DFT results

crystal & case & method & remark & non-dissociative adsorption energy (negative if bound) [eV] \\
\hline
a-SiO$_{2}$ (4.1 OH/nm²) & trimethoxy(phenyl)silane adsorbed, surface cell area 1.45 nm² & ωB97M-V//r2SCAN+rVV10 & not checked against measurements; one patch of a glass that a learned potential made; the slab has a lower form & -1.53 \\
clean (110) surface of tungsten & triethylaluminium adsorbed on a full inhibitor layer of aniline (bound by aniline → C6H6N* + ½ H2; 2.0 per nm²), less one molecule per cell,, surface cell area 1.48 nm² & r2SCAN+rVV10 & not checked against measurements & -2.55 \\
β-Si3N4(0001) with 6.0 OH and 6.0 NH per nm², carrying the product of O-H* + MoF6 → O-MoF5* + HF & H2 adsorbed, surface cell area 1.50 nm² & rev-vdW-DF2//r2SCAN+rVV10 & not checked against measurements; the slab has a lower form & -0.04 \\